DFT results

[hybrid DFT (HSE06)] V5Pt [Cmmm], in the unit cell of V5Ni: density of states within about 0.2 eV of the Fermi energy = 0.541 states/eV per atom
[rVV10] Ti3SSe3Te2 [P3m1]: density of states within about 0.2 eV of the Fermi energy = 0.430 states/eV per atom, G_VRH = 20.64 GPa, E_Hill = 51.88 GPa, elastic stiffness constant C11 = 94.77 GPa, elastic stiffness constant C12 = 26.00 GPa, elastic stiffness constant C13 = 15.17 GPa
[optB88-vdW] Nb4AuAlC2 [P-6m2]: density of states within about 0.2 eV of the Fermi energy = 0.383 states/eV per atom
[MGGAC] ZrVC2 [P63/mmc]: density of states within about 0.2 eV of the Fermi energy = 0.454 states/eV per atom
[DFT (PBEsol)] VGa [Cmcm], in the unit cell of TaGa: density of states within about 0.2 eV of the Fermi energy = 0.543 states/eV per atom, average band velocity magnitude at E_F = 2.349 10⁵ m/s
[hybrid DFT (HSE06)] Hf4AgC2S [P-6m2]: density of states within about 0.2 eV of the Fermi energy = 0.406 states/eV per atom
[HISS+SOC] Sr2AuSb [P4/mmm]: density of states within about 0.2 eV of the Fermi energy = 0.248 states/eV per atom, average band velocity magnitude at E_F = 7.454 10⁵ m/s
[vdW-DF3-opt2] WPd3 [P63/mmc]: density of states within about 0.2 eV of the Fermi energy = 0.801 states/eV per atom
[AM05] Ba2ScO3 [Immm]: density of states within about 0.2 eV of the Fermi energy = 0.135 states/eV per atom
[vdW-DF2] TiIrAgCu [F-43m]: density of states within about 0.2 eV of the Fermi energy = 0.773 states/eV per atom, average band velocity magnitude at E_F = 3.468 10⁵ m/s
[DFT (PBEsol)] HfN (hafnium(III) nitride) [P63/mmc]: density of states within about 0.2 eV of the Fermi energy = 0.256 states/eV per atom, average band velocity magnitude at E_F = 5.354 10⁵ m/s, G_VRH = 176.7 GPa, E_Hill = 439.6 GPa, elastic stiffness constant C11 = 557.1 GPa, elastic stiffness constant C12 = 157.0 GPa [observed: HfN (Fm-3m): shear modulus = 141 GPa (isotropic average); HfN (fcc, Fm-3m): Young's modulus = 530 GPa]
[DFT (r2SCAN)] Ge8SiC [Imm2], -3.6% biaxial strain in the (001) plane: density of states within about 0.2 eV of the Fermi energy = 0.060 states/eV per atom, strain energy = 28.98 meV/atom, mean biaxial stress (tension positive) = -6.736 GPa
[hybrid DFT (HSE06)] Ir2CuAl [Fm-3m]: density of states within about 0.2 eV of the Fermi energy = 0.508 states/eV per atom, average band velocity magnitude at E_F = 7.103 10⁵ m/s
[DFT-LDA] Hf2Se3Te [P3m1], -2.25% uniaxial strain along [1-100]: density of states within about 0.2 eV of the Fermi energy = 0.197 states/eV per atom
[hybrid DFT (HSE06)] TaRh [P4/nmm]: density of states within about 0.2 eV of the Fermi energy = 0.558 states/eV per atom, average band velocity magnitude at E_F = 4.629 10⁵ m/s
[HSE12] VAgGa [P4/nmm]: density of states within about 0.2 eV of the Fermi energy = 0.285 states/eV per atom
[rSCAN] SrRhNiGa2 [I-4m2]: density of states within about 0.2 eV of the Fermi energy = 0.363 states/eV per atom
[HISS] Sn4CdTe5 [I4], in the unit cell of Sn4GeTe5: density of states within about 0.2 eV of the Fermi energy = 0.065 states/eV per atom
[OFR2] Ti2Si [P-62m]: density of states within about 0.2 eV of the Fermi energy = 0.557 states/eV per atom
[MVS] InAl2NSb2 [Imm2]: density of states within about 0.2 eV of the Fermi energy = 0.025 states/eV per atom
[r2SCAN+D3(BJ)] ZnSe (zinc monoselenide) [P63/mmc]: density of states within about 0.2 eV of the Fermi energy = 0.076 states/eV per atom, relative energy vs. the wurtzite polymorph = 306.9 meV/atom
[DFT (r2SCAN)] MoCo2 [Cmcm], at 15 GPa: density of states within about 0.2 eV of the Fermi energy = 0.958 states/eV per atom
[HLE17] CaZrCo2 [P4/mmm], in the unit cell of CaZrIr2: density of states within about 0.2 eV of the Fermi energy = 0.569 states/eV per atom, spin polarization P close to the Fermi level = -2.23 %, maximum atom-resolved spin moment = 1.342 Bohr magnetons
[hybrid DFT (HSE06)] Co2PtPdSi2 [P4mm], +2.25% uniaxial deformation along [110], cell otherwise fixed: density of states within about 0.2 eV of the Fermi energy = 0.356 states/eV per atom, strain energy = 6.614 meV/atom, stress along the uniaxial loading direction (positive for tension) = 7.387 GPa